Calculated properties

Calculations on monoclinic ScPd6Ga2 (#12) with PET-OMat-S (machine-learned potential) yield a wavenumber of the lowest-lying optical phonon at the Brillouin zone centre (negative if imaginary) of 53.25 cm⁻¹. With SevenNet-l3i5 (machine-learned potential), we obtain for hexagonal HfCoGe (#189) an elastic tensor component C44 of 69.43 GPa, a largest normal-mode wavenumber at the simulation cell's Brillouin-zone center of 241.7 cm⁻¹, a νH of 0.356, a vL (polycrystal) of 4.588 km s⁻¹, a transverse acoustic velocity vT in polycrystalline form of 2.171 km s⁻¹ and a Debye temperature (elastic) of 293.6 K. Calculations on the tetragonal MnFe4PtNi4 (110) surface (#99) (5.4 Å film) with SevenNet-l3i5 (machine-learned potential) yield a surface energy per unit area of 2.15 J/m2. With DFT-PBEsol, we obtain for the point defect Se_S (site 1 of 2) in trigonal BaCu2SnS4 (#152) (1 in 12) a ΔE_sub of 0.28 eV. Calculations on tetragonal Lu2NbVO8 (#119) with DFT-PBEsol yield a strong-absorption onset (α = 10 μm⁻¹) of 3.758 eV, an optical reflectivity at a wavelength of 589 nm of 15.99 %, a real refractive index (589 nm) of 2.333, an extinction coefficient at 589 nm of 0.000, a real refractive index (193 nm) of 2.521 and an extinction coefficient at 193 nm of 1.143. Calculations on the orthorhombic BaZn2Al5 (100) surface (#71) (4.2 Å film) with GAM yield an electron work function of 3.73 eV. With hybrid DFT (HSE06), we obtain for orthorhombic Ta4ReMo2Ir (#47) an E_form of -0.52 eV/atom. With DFT (r2SCAN), we obtain for a neutral Mo-on-Te antisite (site 2 of 4) in MoTe2 (P-6m2) (48-atom cell) (remark: doubtful) a total magnetization of the cell of 0.003 Bohr magnetons and a highest spin magnetic moment among all atomic sites of 0.002 Bohr magnetons. Calculations on the neutral point defect Se_i in orthorhombic YAgSeTe (#35) (32-atom cell, from the pure elements) with PET-MAD-S 1.6 (machine-learned potential) yield a ΔEf of 0.48 eV. With r2SCAN+rVV10, we obtain for Co3PtAl4 (R3) an electronic DOS in a window of about ±0.4 eV centered on the Fermi energy of 0.591 states/eV per atom, a spin polarization P close to the Fermi level of -33.20 %, a highest spin magnetic moment among all atomic sites of 0.967 Bohr magnetons and an alloy formation enthalpy from the P213 parent compounds PtAl and CoAl of -18.32 meV per atom. Calculations on the point defect Ru_In in zinc-blende InAs (1 in 16) with DFT (r2SCAN) yield an a-axis length of 6.079 angstrom, a mean dopant–neighbour distance over the 4 closest atoms of 2.380 angstrom and a per-atom volume change ΔV/V0 of -1.403 %. Calculations on the tetragonal Np2Pd2In (100) surface (#127) (3.8 Å film) with DFT (LDA) (remark: not the ground state; doubtful: this method may have relaxed the cell to another structure than the given one) yield an electron work function of 3.77 eV. Calculations on the point defect Ga_Cu in tetragonal MnPtCu2 (#139) (25% Ga) with DFT (r2SCAN) yield an electronic DOS in a window of about ±0.4 eV centered on the Fermi energy of 0.282 states/eV per atom, a spin polarization P close to the Fermi level of -7.70 %, a total magnetization of the cell of 8.426 Bohr magnetons and a highest spin magnetic moment among all atomic sites of 4.034 Bohr magnetons. With rev-vdW-DF2, we obtain for an ultrathin sheet of hexagonal MnS2 (#186) (1 layer) an electron work function of 5.90 eV. Calculations on the point defect Bi_Hf in tetragonal HfSe (#109) (1 in 18) with r2SCAN+rVV10 (remark: doubtful: it includes the strain energy of another functional's geometry) yield a ΔE_sub of 4.29 eV. With DFT-PBEsol, we obtain for PbCd3Se4 (I-42m) an a-axis length of 6.278 angstrom, a cell parameter along the c axis of 12.45 angstrom, a density of 5.823 g/cm^3, a mean nearest-neighbor separation of 2.678 angstrom and an avg. distance from Cd to its 4 NNs of 2.650 angstrom. With hybrid DFT (HSE06), we obtain for the point defect La_Y in orthorhombic Y2FePt3Si4 (#21) (1 in 6) a ΔE_sub of 0.18 eV. Calculations on a slab cut parallel to the (10-10) plane of Ti2Sn (about 8 Å thick, with Si for the outermost Sn) with DFT-PBEsol yield an electron work function of 4.02 eV. Calculations on tetragonal Ca3Ag2Zn (#123) with MGGAC yield an electronic DOS in a window of about ±0.2 eV centered on the Fermi energy of 0.726 states/eV per atom. Calculations on the (010) surface of La3Au2Si4 (C2/m) (8.5 Å film) with optB88-vdW yield an electronic DOS in a window of about ±0.2 eV centered on the Fermi energy of 0.509 states/eV per atom. When HfN (Fm-3m) is measured, the formation enthalpy is -369.3 kJ/mol (298 K). With PET-OMat-S (machine-learned potential), we obtain for hexagonal HfN (#194) an E_form of -1.77 eV/atom. With optB88-vdW, we obtain for the point defect In_Mg in cubic Mg2Si (#225) (1 in 16) (remark: doubtful: it includes the strain energy of another functional's geometry) a ΔE_sub of 0.95 eV. Calculations on the neutral point defect Ir_Mn in tetragonal Mg2MnIr5B2 (#127) (40-atom cell) with DFT (r2SCAN) (remark: not the ground state; doubtful: the run may have ended in a false, metastable or unconverged electronic or spin state) yield an electronic DOS in a window of about ±0.4 eV centered on the Fermi energy of 0.390 states/eV per atom, a spin polarization P close to the Fermi level of 22.40 %, a total magnetization of the cell of 10.69 Bohr magnetons and a highest spin magnetic moment among all atomic sites of 3.512 Bohr magnetons. With hybrid DFT (HSE06), we obtain for a neutral Pt vacancy (next to 7 Ag and 5 Pt) in Pt7Ag5 (P2/m) (24-atom cell) an electronic DOS in a window of about ±0.4 eV centered on the Fermi energy of 0.538 states/eV per atom.